Computed values

DD-RSH-CAM gives hydrogen at the oxygen position in α-alumina (remark: the carriers may be the host's own; a charge may not be stable; this method missed its lab check on levels) a ZPL (h⁺ capture at q = 0) of 8.35 eV, a relaxation energy for hole capture in charge state 0 of 2.06 eV, an average phonon energy for hole capture in charge state 0 of 114 meV, a lower limit of the Huang-Rhys parameter for hole capture at q = 0 of 18.0, a classical activation barrier to radiationless hole capture at a centre of charge 0 of 4.80 eV and a photoluminescence peak energy for radiative recombination of a valence-band hole with the defect in charge state 0 of 6.29 eV.
HSE06 gives As on Al's site in zinc-blende AlP in F-43m an E_ZPL (electron capture, initial charge +2) of 1.33 eV, a relaxation energy E_rel (electron capture, initial charge +2) of 0.28 eV, a mean phonon energy ħω for electron capture at q = +2 of 43 meV, a HR factor S, lower limit (e⁻ capture, charge state +2) of 6.5, a classical barrier for electron capture by multiphonon emission at a center of charge +2 of 0.98 eV and an emission maximum assuming radiative electron capture by a center of charge +2 of 1.05 eV.
r2SCAN with HSE06 band edges + a polaron self-interaction correction gives indium at the hafnium position in ordered Hf0.5Zr0.5O2 in P21, #4 (ordered alloy) (remark: a charge may not be stable; this method missed its lab check on levels) an E_ZPL (electron capture, initial charge 0) of 4.87 eV, a relaxation energy E_rel (electron capture, initial charge 0) of 1.14 eV, a mean phonon energy ħω for electron capture at q = 0 of 52 meV, a HR factor S, lower limit (e⁻ capture, charge state 0) of 21.9, a classical barrier for electron capture by multiphonon emission at a center of charge 0 of 3.08 eV and a 300 K emission peak width (FWHM) for capture of a CBM electron by the 0 charge state of 0.65 eV.
HSE06 gives a nitrogen interstitial defect in 2H-molybdenum disulfide (remark: a lower state may be missing; this method missed its lab check on levels) an E_ZPL (electron capture, initial charge 0) of 0.76 eV, a relaxation energy E_rel (electron capture, initial charge 0) of 0.12 eV, a mean phonon energy ħω for electron capture at q = 0 of 41 meV, a HR factor S, lower limit (e⁻ capture, charge state 0) of 2.9, a classical barrier for electron capture by multiphonon emission at a center of charge 0 of 0.86 eV and an emission maximum assuming radiative electron capture by a center of charge 0 of 0.64 eV.
DD-RSH-CAM predicts that silver at the titanium position in anatase (titanium dioxide) has an E_ZPL (electron capture, initial charge -1) of 2.38 eV, a relaxation energy E_rel (electron capture, initial charge -1) of 1.02 eV, a mean phonon energy ħω for electron capture at q = -1 of 78 meV, a HR factor S, lower limit (e⁻ capture, charge state -1) of 13.1, a classical barrier for electron capture by multiphonon emission at a center of charge -1 of 0.45 eV and an emission maximum assuming radiative electron capture by a center of charge -1 of 1.36 eV.
r2SCAN with HSE06 band edges + a polaron self-interaction correction gives yttrium at the boron position in boron nitride in F-43m, #216 (remark: not converged with the cell's size) an E_ZPL (electron capture, initial charge +1) of 5.16 eV, a relaxation energy E_rel (electron capture, initial charge +1) of 0.61 eV, a mean phonon energy ħω for electron capture at q = +1 of 119 meV, a HR factor S, lower limit (e⁻ capture, charge state +1) of 5.1, a classical barrier for electron capture by multiphonon emission at a center of charge +1 of 8.51 eV and a 300 K emission peak width (FWHM) for capture of a CBM electron by the +1 charge state of 0.64 eV.
r2SCAN with HSE06 band edges gives phosphorus at the nitrogen position in disilicon dinitride oxide in Cmc21, #36 a ZPL (h⁺ capture at q = -2) of 5.43 eV, a relaxation energy for hole capture in charge state -2 of 2.76 eV and a spectral width of the emission at room temperature (h⁺ capture, initial q = -2) of 0.94 eV.
r2SCAN with HSE06 band edges predicts that carbon at the gallium position in zinc-blende gallium phosphide (remark: this method missed its lab check on levels) has an E_ZPL (electron capture, initial charge +1) of 1.25 eV, a relaxation energy E_rel (electron capture, initial charge +1) of 0.33 eV, a mean phonon energy ħω for electron capture at q = +1 of 24 meV, a HR factor S, lower limit (e⁻ capture, charge state +1) of 13.6, a classical barrier for electron capture by multiphonon emission at a center of charge +1 of 0.64 eV and a 300 K emission peak width (FWHM) for capture of a CBM electron by the +1 charge state of 0.32 eV.
HSE06 predicts that nickel at the germanium position in zinc-blende Ge0.5Si0.5 (remark: this method missed its lab check on levels) has an E_ZPL (electron capture, initial charge 0) of 0.69 eV.
r2SCAN with HSE06 band edges predicts that In on C's site in C in Fd-3m (remark: not converged with the cell's size; this method missed its lab check on levels) has an E_ZPL (electron capture, initial charge 0) of 3.46 eV, a relaxation energy E_rel (electron capture, initial charge 0) of 0.16 eV, a mean phonon energy ħω for electron capture at q = 0 of 137 meV, a HR factor S, lower limit (e⁻ capture, charge state 0) of 1.2, a classical barrier for electron capture by multiphonon emission at a center of charge 0 of 17.15 eV and a 300 K emission peak width (FWHM) for capture of a CBM electron by the 0 charge state of 0.35 eV.
HSE06 gives interstitial Ti in In3AlAs4 in P-43m (an ordered alloy) (remark: a lower state may be missing; this method missed its lab check on levels) an E_ZPL (electron capture, initial charge +3) of 0.60 eV, a relaxation energy E_rel (electron capture, initial charge +3) of 0.14 eV, a mean phonon energy ħω for electron capture at q = +3 of 26 meV, a HR factor S, lower limit (e⁻ capture, charge state +3) of 5.4, a classical barrier for electron capture by multiphonon emission at a center of charge +3 of 0.38 eV and an emission maximum assuming radiative electron capture by a center of charge +3 of 0.46 eV.
DD-RSH-CAM gives silver at the carbon position in 4H-silicon carbide (substitutional site 2b, coordination number 4 with Si ligands, mean bond length at the site 1.88 Å) (remark: a lower state may be missing) a ZPL (h⁺ capture at q = +1) of 1.81 eV, a relaxation energy for hole capture in charge state +1 of 0.24 eV, an average phonon energy for hole capture in charge state +1 of 73 meV, a classical activation barrier to radiationless hole capture at a centre of charge +1 of 2.50 eV, a photoluminescence peak energy for radiative recombination of a valence-band hole with the defect in charge state +1 of 1.56 eV and a spectral width of the emission at room temperature (h⁺ capture, initial q = +1) of 0.33 eV.